Cu3AgGa2Al2Te8 (C2)
functional: GAM
remark: doubtful: it includes the strain energy of another functional's geometry
ΔE_mix vs. I-42m Cu2GaAlTe4 and I-42m Ag2GaAlTe4: 3.579 meV atom⁻¹